Ti(HI)(NH)I2 adsorbed on N/Ti-terminated TiN(100) by rev-vdW-DF2 (remark: some starts fell apart, so it may be short-lived) => intramolecular Ti–N bond length of the adsorbed species 1.80 angstrom, intramolecular N–H bond length of the adsorbed species 1.02 angstrom